First-principles data

* RhCuTe4 in #10, at a pressure of 4 GPa: PBEsol (remark: without LO-TO splitting) highest zone-center phonon frequency 220 cm-1
* Fr4ZnAs2 in R-3m: r²SCAN volume 48.1 Å³/atom